At the r2SCAN meta-GGA level, V3WAl2C2 [P3m1] shows a V/N of 12.2 Å³ per atom.